Simulation summary

1. Si4Ge3Sn [Cmm2], neutral Ge vacancy (next to 1 Ge, 2 Si and 1 Sn), 32-atom cell, from the pure elements: rev-vdW-DF2 (remark: doubtful: it includes the strain energy of another functional's geometry) defect formation energy 1.77 eV
2. Hf4TeSe3H4I4 [R3m]: vdW-DF (remark: doubtful: it includes the strain energy of another functional's geometry) formation energy referenced to the R3m phases of HfTeHI and HfSeHI 1.010 meV per atom
3. (110) RuMnCrSb surface [F-43m], d_slab = 4.3 Å: HSE06 magnetic moment per atom 2.03 μB/atom
4. SnPt5P [P4/mmm], Ir-on-Pt substitution (11-fold site), sublattice concentration 1/20: AM05 (remark: doubtful: it includes the strain energy of another functional's geometry) energy of substitution 0.17 eV
5. Hf4PtSe6Te4 [P3m1], neutral Hf vacancy (site 4 of 4), 45-atom cell: r2SCAN+D3(BJ) DOS within ~0.4 eV of EF 0.150 states/eV per atom
6. TiHfSc4O10 [Cm], Hg-on-Sc substitution (site 1 of 4), sublattice concentration 1/12: N12 (remark: doubtful: it includes the strain energy of another functional's geometry) energy of substitution 10.23 eV
7. PdRhY2 [Fm-3m]: HSE06 DOS within ~0.2 eV of EF 0.420 states/eV per atom, Fermi-surface average of vF 8.024 10⁵ m/s
8. ZrPt4Pd [Cmcm], (010) surface, 11.9 Å film: HSE06 DOS within ~0.2 eV of EF 0.496 states/eV per atom
9. Ag3Ti3S8 [R-3m], Nb-on-Ti substitution, sublattice concentration 1/6: r2SCAN energy of substitution 0.94 eV
10. Co2V2O7 [C2/m], (010) surface, 8.5 Å film: r2SCAN+rVV10 electron affinity χ 4.77 eV
11. zirconium germanate [P2_1/c]: r2SCAN+rVV10 harmonic mean of the directional hole effective masses 1.923 m0
12. Ca2LaZn3 [P4/mmm]: PBEsol DOS within ~0.2 eV of EF 0.772 states/eV per atom, G_Hill 24.66 GPa, VRH Young's modulus 61.48 GPa, elastic stiffness constant C11 61.02 GPa, elastic stiffness constant C12 29.78 GPa, elastic stiffness constant C13 29.67 GPa
13. FePt5Zn4 [P4/mmm]: r2SCAN DOS within ~0.2 eV of EF 0.327 states/eV per atom, spin polarization ratio near the Fermi energy -33.97 %, maximum local spin moment 3.376 μB
14. NiCa4 [R-3m], Zn-on-Ni substitution, sublattice concentration 1/7: PBEsol DOS within ~0.4 eV of EF 0.770 states/eV per atom
15. VMo3Se3Te5 [P3m1], Al-on-Mo substitution (site 2 of 3), sublattice concentration 1/9: r2SCAN+rVV10 (remark: doubtful) energy of substitution 2.07 eV
16. RuIr2Ti4 [P-1]: r2SCAN crystal density 10.88 g/cm^3, nearest-neighbor distance averaged over all atoms 2.657 Å, unit cell dimension a 5.350 Å, unit cell dimension b 6.909 Å, unit-cell parameter c 6.912 Å, average distance d_avg from Ir to the 8 nearest atoms 2.683 Å